Calculations on a Ga/CdSe (10-10) stack with r2SCAN meta-GGA yield an interfacial energy γ of 0.25 J m⁻².

Calculations on a TaSi2/Si (110) stack, with N segregated at the interface with r2SCAN meta-GGA yield an interfacial energy γ of 1.32 J m⁻².

With r2SCAN meta-GGA, we obtain for a TiRh3/GaN (0001) stack an interfacial energy γ of 0.89 J m⁻².

Calculations on a HfPd3/O-terminated diamond (100) stack with r2SCAN meta-GGA yield an interfacial energy γ of -1.74 J m⁻².